α-gallium nitride, F-Al pair (Fᵢ–Al_Ga), charge 0, spin 1/2, about Cs symmetry, nucleus: Ga with 4 N at 1.96 to 1.97 Å, 2.56 Å from the atom with the most spin
functional: r2SCAN on HSE06 geometries
remark: this charge is never the stable one; the isotropic part lacks core polarization; in a test radical the isotropic part was over 25% off the all-electron value
isotropic ⁶⁹Ga hyperfine coupling a: -55.6 MHz
axial ⁶⁹Ga hyperfine coupling b (A∥ = a + 2b): 1.35 MHz

Ge(100)-2×1 saturated with one SH and one H per dimer (SH groups aligned on one side of the row), band of the Ge-S stretch of S bonded to Ge and Hf (mixed with the Hf-S stretch of S bonded to Ge and Hf; one mode per cell) at the reacting site after the step S-H* + Hf(NMe2)4 → S-Hf(NMe2)3* + HNMe2, cell covering 1.3 square nanometres
functional: r2SCAN+rVV10
remark: the product may have lower forms
harmonic wavenumber: 407 cm-1
harmonic wavenumber with D in place of H: 406 cm-1

alpha-quartz silica [#154], Cu-Ga pair (Cuᵢ–Ga_Si), spin-1/2 center with charge +1 and roughly C1 symmetry
functional: HSE06 hybrid DFT
net spin on all the Cu atoms: 0.77 electrons
net spin on all the Ga atoms: 0.00 electrons
net spin on all the O atoms: 0.23 electrons
net spin on all the Si atoms: 0.01 electrons

a 6-atom Zn cluster on Rh(111), lowest flat-lying form
functional: DFT (PBEsol)
shortest Zn-Zn distance within the cluster: 2.65 Å
shortest distance to a surface Rh atom: 2.52 Å
net Bader charge on the cluster: 1.31 e
net Hirshfeld spin moment on the cluster: 0.0 μB
adhesion energy against the free cluster frozen in this shape (positive if bound): 11.30 eV

the gas-phase dissociative ionization e⁻ + HfF4(CO) → HfF3(CO) + F⁺ + 2 e⁻
functional: CCSD(T)//ωB97X-D3(BJ)
remark: not checked against measurements
thermochemical threshold energy at 0 K: 24.08 eV

Ir(CH₂CHCH₂)(CO)₃* → Ir(CH₂CHCH₂)(CO)₂* + CO* on Ir(211) with 7.7 CO/nm² preadsorbed, 1.82 nm² of surface per periodic cell
functional: optB88-vdW//rev-vdW-DF2
remark: the same calculation in rev-vdW-DF2 missed its lab check on clean surfaces' barriers
energy of the transition state relative to the gas-phase reactant: -2.47 eV

wurtzite Al₀.₆₇Sc₀.₃₃N(0001) capacitor with short-circuited Mo(110) electrodes, 8 cation planes thick, ordered alloy with zigzag chains of the rarer cation, bcc Mo strained to fit the film, abrupt single-domain model, with 1 N removed and 1 O added for each outermost cation at its top interface, polarized toward the top interface
functional: LDA on r2SCAN+rVV10 geometries
remark: the same calculation in HSE06 missed its lab check
electron barrier (interface that the polarization points away from): 0.61 eV
electron barrier (interface that the polarization points toward): 0.61 eV
hole barrier (interface that the polarization points away from): 2.05 eV
hole barrier (interface that the polarization points toward): 2.05 eV

zinc-blende gallium antimonide [#216], Sb vacancy (V_Sb), net spin moment: 0 μB for charge +1, 1 μB for charge 0
functional: HSE06 hybrid DFT
remark: one charge is never the lowest (negative U)
mass-weighted displacement ΔQ between the charge states (+1/0): 6.90 amu^½ Å
largest displacement of an atom between the charge states (+1/0): 0.73 Å

tetragonal titanium aluminide (TiAl) [#123], freestanding NW (wire axis ∥ [100], D = 1.28 nm), four-atom-cell indices, 32 atoms/period as Al₁₆Ti₁₆, 300 K, current along the axis
functional: PBEsol on rescaled r2SCAN geometries
remark: not checked against measurements
ballistic conductance (Fermi level shifted by -0.2 eV): 7.20 G₀
ballistic conductance (Fermi level shifted by -0.1 eV): 5.17 G₀
ballistic conductance (Fermi level shifted by +0.1 eV): 5.72 G₀
ballistic conductance (Fermi level shifted by +0.2 eV): 6.38 G₀

cubic gallium arsenide, C interstitial (Cᵢ), lowest-energy structure taken separately for each charge
functional: r2SCAN meta-GGA
remark: the spin is unsure
lowest principal value of the elastic dipole (positive if it expands the crystal) (charge 0): -0.4 eV
middle principal value of the elastic dipole (positive if it expands the crystal) (charge 0): 7.4 eV
highest principal value of the elastic dipole (positive if it expands the crystal) (charge 0): 12.5 eV

Si(100)-2×1 surface saturated with H–Si–Si–OH dimers, all oriented the same way within a row, C atom (in a molecule with no bond to the surface; bonded to 2 H, N and C) of intact adsorbed BuNH2, adsorbate coverage of 0.85 per nm²
functional: PBEsol ΔSCF on r2SCAN+rVV10 geometries
remark: not checked against measurements; the surface is metastable, as it has a lower form
core-level C 1s binding-energy shift (relative to C bonded to 2 H, N and C in gaseous BuNH2): -0.89 eV

Ti-O bond breaking by aqueous H₂O₂ in the Ti(OSiH₃)₂(OH)-OSiH₃ cluster model of Ti silicate without splitting the etchant's O-O bond, with 3 extra explicit water molecules and 1 M etchant, route where the new group first attaches to the metal
functional: PBE0-D3(BJ)/SMD//B3LYP-D4
remark: this method missed its lab check; in ωB97M-V/SMD it lies below a neighboring minimum, so is no barrier from that side; includes the metal's uptake of water; the metal may hold too few waters; forms with a further bridge, which can be much lower, were left out
Gibbs energy of the fourth transition state relative to the separated reactants (H transfer, 25 °C): 8.8 kJ/mol